{"compound": "threefold-coordinated Si atom (O_3≡Si•) near the interface of SiO₂ on polar 4H-SiC faces", "system": "4.6 Å into the amorphous SiO2 from interface 1, the Si face, (0001), of 4H-SiC against SiO2, total charge 0, reaction: Si-H + NH3 → Si-NH2 + H2", "method": "HISS", "remark": "one path at one site in one model; an end point may not be fully relaxed; more than one step, with one saddle converged; the path dips below its start; not checked against measurements", "forward energy barrier [eV]": 2.12}
{"compound": "a regular O atom near the interface of amorphous Al2O3 on amorphous In3GaZn2O8", "system": "3.2 Å into the amorphous Al2O3 from interface 2, total charge +1, reaction: O-H → H on another O, sought towards the channel's middle", "method": "r²SCAN", "remark": "one path at one site in one model; the bonds that change differ from those named; not checked against measurements", "forward energy barrier [eV]": 1.01}
{"compound": "non-defect O atom near the interface of a-InGaZn₄O₇ with an a-HfO₂ overlayer", "system": "0.8 Å into the amorphous HfO2 from interface 2, total charge +1, reaction: O-H → H on another O, sought towards the channel's middle", "method": "HSE06", "remark": "one path at one site in one model; an end point may not be fully relaxed; may include a change elsewhere in the stack; not checked against measurements", "forward energy barrier [eV]": 0.16, "activation energy for the reverse reaction, Ea,r [eV]": 0.19, "reaction energy, ΔE [eV]": -0.03}
{"compound": "Si dangling bond (three Si back bonds) near the interface of HfO₂/SiO₂/Si(001)", "system": "0.6 Å into the Si from interface 4, the lower (001) face of Si against SiO2, total charge 0, reaction: Si-F + H2O → Si-OH + HF", "method": "HSE06", "remark": "one path at one site in one model; not checked against measurements", "forward energy barrier [eV]": 1.33, "activation energy for the reverse reaction, Ea,r [eV]": 1.00, "reaction energy, ΔE [eV]": 0.33}
{"compound": "interfacial Si dangling bond with two Si and one O neighbours at SiO₂ on Si₀.₇₅Ge₀.₂₅(001) coherently strained to Si", "system": "0.7 Å into the Si0.75Ge0.25 from interface 2, total charge 0, reaction: Si-H + HF → Si-F + H2", "method": "r²SCAN+rVV10", "remark": "one path at one site in one model; an end point may not be fully relaxed; not checked against measurements", "forward energy barrier [eV]": 1.23}
{"compound": "As DB (AsGaIn back-bonded) near Al₂O₃/In₀.₅Ga₀.₅As(001) with As termination", "system": "1.3 Å into the In0.5Ga0.5As from interface 1, the upper As-terminated (001) face of In0.5Ga0.5As against Al2O3, total charge 0, reaction: As• + H2O → As-OH + H", "method": "HSE06", "remark": "one path at one site in one model; the released atom ends up bonded, not free; an end point may not be fully relaxed; may include a change elsewhere in the stack; more than one step, with one saddle converged; the path dips below its start; not checked against measurements", "forward energy barrier [eV]": 1.93}
{"compound": "a regular O atom near the interface of amorphous SiO2 on amorphous InGaZnO4 (model 2)", "system": "0.4 Å into the amorphous SiO2 from interface 1, total charge +1, reaction: O-H → H on another O, sought towards the channel's middle", "method": "HISS", "remark": "one path at one site in one model; not checked against measurements", "forward energy barrier [eV]": 0.27, "activation energy for the reverse reaction, Ea,r [eV]": 0.28, "reaction energy, ΔE [eV]": -0.01}
{"compound": "an O vacancy near the interface of SiO2 on Si(001) (model 2)", "system": "1.4 Å into the Si from interface 1, total charge 0, reaction: Si-Si + NH3 → Si-NH2 + H-Si", "method": "r²SCAN", "remark": "one path at one site in one model; the bonds that change differ from those named; may include a change elsewhere in the stack; not checked against measurements", "forward energy barrier [eV]": 1.18, "activation energy for the reverse reaction, Ea,r [eV]": 0.82, "reaction energy, ΔE [eV]": 0.36}
{"compound": "near-interface Si dangling bond with three C back-bonds at Al₂O₃/4H-SiC(0001)", "system": "0.8 Å into the 4H-SiC from interface 1, the Si face, (0001), of 4H-SiC against Al2O3, total charge 0, reaction: Si• + H2O → Si-OH + H", "method": "r²SCAN+rVV10", "remark": "one path at one site in one model; an end point may not be fully relaxed; more than one step, with one saddle converged; not checked against measurements", "forward energy barrier [eV]": 0.25}
{"compound": "a regular O atom near the interface of amorphous Al2O3 on amorphous InGa3Zn2O8", "system": "5.1 Å into the amorphous Al2O3 from interface 2, total charge +1, reaction: O-H → H on another O, sought towards the channel's middle", "method": "r²SCAN", "remark": "one path at one site in one model; not checked against measurements", "forward energy barrier [eV]": 0.47, "activation energy for the reverse reaction, Ea,r [eV]": 1.78, "reaction energy, ΔE [eV]": -1.31}
{"compound": "O vacancy near the amorphous Al₂O₃/amorphous InGaZnO₄ interface", "system": "5.1 Å into the amorphous Al2O3 from interface 1, total charge +1, reaction: H in the O vacancy → the vacancy + H on a nearby anion", "method": "HISS", "remark": "one path at one site in one model; not checked against measurements", "forward energy barrier [eV]": 2.58, "activation energy for the reverse reaction, Ea,r [eV]": 0.72, "reaction energy, ΔE [eV]": 1.87}
{"compound": "a Si dangling bond (backed by two N and one O) near the interface of Si4O5N2 on Si(001)", "system": "4.1 Å into the amorphous Si4O5N2 from interface 1, total charge 0, reaction: Si-Cl + H2O → Si-OH + HCl", "method": "RPBE", "remark": "one path at one site in one model; an end point may not be fully relaxed; the path dips below its start; not checked against measurements", "forward energy barrier [eV]": 0.83, "reaction energy, ΔE [eV]": -0.01}
{"compound": "oxygen vacancy near the interface between a HfO₂/SiO₂ stack and Si₀.₇₅Ge₀.₂₅(001) strained to the silicon lattice", "system": "0.3 Å into the Si0.75Ge0.25 from interface 1, the upper (001) face of Si0.75Ge0.25 against SiO2, total charge 0, reaction: Si-Si + H2O → Si-OH + H-Si", "method": "HSE06", "remark": "one path at one site in one model; not checked against measurements", "forward energy barrier [eV]": 3.30, "activation energy for the reverse reaction, Ea,r [eV]": 1.69, "reaction energy, ΔE [eV]": 1.61}
{"compound": "a Si dangling bond (backed by three N) near the interface of Si3N4 on the polar faces of GaN", "system": "5.1 Å into the amorphous Si3N4 from interface 2, the N face, (000-1), of GaN against Si3N4, total charge 0, reaction: Si• + NH3 → Si-NH2 + H", "method": "r²SCAN+rVV10", "remark": "one path at one site in one model; the bonds that change differ from those named; the released atom ends up bonded, not free; a carrier stays in the bands, so the reacting atoms have another charge; not checked against measurements", "forward energy barrier [eV]": 0.73, "activation energy for the reverse reaction, Ea,r [eV]": 0.70, "reaction energy, ΔE [eV]": 0.02}
{"compound": "oxygen vacancy near the interface of germanium (001) with GeO₂", "system": "5.1 Å into the amorphous GeO2 from interface 2, total charge 0, reaction: Ge-Ge + H2 → Ge-H + H-Ge", "method": "RPBE", "remark": "one path at one site in one model; may include a change elsewhere in the stack; not checked against measurements", "forward energy barrier [eV]": 1.48, "activation energy for the reverse reaction, Ea,r [eV]": 2.10, "reaction energy, ΔE [eV]": -0.62}
{"compound": "near-interfacial V_O center in the Al₂O₃ (amorphous)/β-Ga₂O₃(2̄01) stack", "system": "0.7 Å into the amorphous Al2O3 from interface 2, total charge 0, reaction: the O vacancy + H2 → 2 H on its cations", "method": "r²SCAN+rVV10", "remark": "one path at one site in one model; not checked against measurements", "forward energy barrier [eV]": 0.24, "activation energy for the reverse reaction, Ea,r [eV]": 1.76, "reaction energy, ΔE [eV]": -1.52}
{"compound": "Si dangling bond back-bonded to two N and one O near the Si₂N₂O/Si(001) interface", "system": "3.5 Å into the amorphous Si2N2O from interface 1, total charge 0, reaction: Si-H + HF → Si-F + H2", "method": "r²SCAN", "remark": "one path at one site in one model; not checked against measurements", "forward energy barrier [eV]": 1.42}
{"compound": "O vacancy near the amorphous ZrO₂/amorphous Al₂O₃ interface", "system": "0.1 Å into the amorphous Al2O3 from interface 1, total charge +1, reaction: H in the O vacancy → the vacancy + H on a nearby anion", "method": "HSE06", "remark": "one path at one site in one model; not checked against measurements", "forward energy barrier [eV]": 2.10, "activation energy for the reverse reaction, Ea,r [eV]": 0.12, "reaction energy, ΔE [eV]": 1.98}
{"compound": "nitrogen vacancy (V_N) in the vicinity of the Al₂O₃/GaN(0001) interface", "system": "4.1 Å into the GaN from interface 1, the Ga face, (0001), of GaN against Al2O3, total charge +2, reaction: H in the N vacancy → the vacancy + H on a nearby anion", "method": "HSE06", "remark": "one path at one site in one model; not checked against measurements", "forward energy barrier [eV]": 2.32}
{"compound": "normal Zn-O bond near the interface of a-HfO₂ on a-In₃GaZn₂O₈", "system": "0.9 Å into the amorphous HfO2 from interface 1, total charge 0, reaction: among the atoms of Zn-O + HF, a step that breaks O-H and Hf-O and forms Zn-O, O-Hf and O-H", "method": "r²SCAN+rVV10", "remark": "one path at one site in one model; a more direct path may be much lower; more than one step, with one saddle converged; not checked against measurements", "forward energy barrier [eV]": 1.16, "activation energy for the reverse reaction, Ea,r [eV]": 1.71}
{"compound": "O vacancy near the interface of the (001) face of monoclinic HfO₂ on amorphous SiO₂", "system": "2.5 Å into the monoclinic HfO2 from interface 1, total charge +2, reaction: H in the O vacancy + H on a nearby anion → the vacancy + H2", "method": "HISS", "remark": "one path at one site in one model; not checked against measurements", "forward energy barrier [eV]": 1.27, "activation energy for the reverse reaction, Ea,r [eV]": 0.74, "reaction energy, ΔE [eV]": 0.53}
{"compound": "Ge dangling bond backed by two Si and one Ge near the interface of SiO₂ on relaxed Si₀.₅Ge₀.₅(001)", "system": "0.5 Å into the Si0.5Ge0.5 from interface 2, total charge 0, reaction: Ge• + H2 → Ge-H + H", "method": "r²SCAN+rVV10", "remark": "one path at one site in one model; the released atom ends up bonded, not free; the reactants have a lower arrangement; the same calculation in HSE06 missed its lab check", "forward energy barrier [eV]": 0.22, "reaction energy, ΔE [eV]": -0.70}
{"compound": "an O vacancy near the interface of Al2O3 on Al0.25Ga0.75N(0001)", "system": "4.8 Å into the amorphous Al2O3 from interface 1, the Ga face, (0001), of Al0.25Ga0.75N against Al2O3, total charge +1, reaction: H in the O vacancy → the vacancy + H on a nearby anion", "method": "r²SCAN", "remark": "one path at one site in one model; not checked against measurements", "forward energy barrier [eV]": 2.44, "activation energy for the reverse reaction, Ea,r [eV]": 0.61, "reaction energy, ΔE [eV]": 1.83}
{"compound": "N-Ga3 dangling bond near the polar Al₀.₂₅Ga₀.₇₅N/SiO₂ interfaces", "system": "1.0 Å into the Al0.25Ga0.75N from interface 2, the N face, (000-1), of Al0.25Ga0.75N against SiO2, total charge 0, reaction: N• + H2 → N-H + H", "method": "r²SCAN+rVV10", "remark": "one path at one site in one model; not checked against measurements", "forward energy barrier [eV]": 0.37, "activation energy for the reverse reaction, Ea,r [eV]": 0.87, "reaction energy, ΔE [eV]": -0.51}